## La$_{2}$In$_{2}$O$_{2}$Se$_{3}$S (Pmc2$_{1}$, No. 26)
GGA-PBEsol results
computed VBM–CBM gap: 0.95 eV